Compound  Symmetry  Case  Method  Phonon frequency below which 50% of the heat is carried [cm⁻¹]  Phonon frequency below which 90% of the heat is carried [cm⁻¹]
MgZnSi2P4  I-4  at 300 kelvin  r²SCAN  54  145
TlNdTe2  R-3m  at 300 kelvin  r2SCAN+rVV10  27  106
Na4SnS4  P-421c  at 300 K  r²SCAN  34  149
ordered AuSe0.5S0.5  Cm  at 600 kelvin  r2SCAN+rVV10  40  101